First-principles data

compound & space group & case & functional & remark & result \\
\hline
Ag₂ZnGeSe₃Te & Amm2 & - & r²SCAN & - & calculated energy band gap 0.00 eV \\
Hg₃HfSe₂Br₆ & P2₁/c & - & CAM-B3LYP & - & calculated energy band gap 5.76 eV \\
Mo₃VTe₈ & Pmm2 & - & r²SCAN & doubtful: it includes the strain energy of another functional's geometry & formation energy from the elements -0.31 eV/atom \\
FePtAl₂ & P4/mmm & - & HSE06 & - & formation energy from the elements -0.58 eV/atom \\
CrRuFeGa & F4̄3m & - & TM & - & formation energy from the elements -0.12 eV/atom \\
ZnCl₂ & - & 2D sheet, biaxial strain ε_∥ = +1.5% & PET-OMAD-S (machine-learned potential) & without LO-TO splitting & highest Γ-point phonon frequency 259 cm^-1 \\
HfSi5N8 & I-4 & +2% biaxial strain in the (001) plane & r²SCAN & - & strain energy E_s 7.993 meV per atom; average of the two in-plane principal stresses (tension taken as positive) 6.335 GPa \\
ZrPtSi₃ & P2/m & - & PET-OMat-S (machine-learned potential) & - & frequency of the lowest Γ-point optical mode (negative values denote imaginary frequencies) 66.24 cm^-1 \\